Simulation summary

r2SCAN+rVV10 gives ordered RhAs₀.₈P₀.₂ (P2₁/c) a formation enthalpy of -0.4 eV atom⁻¹.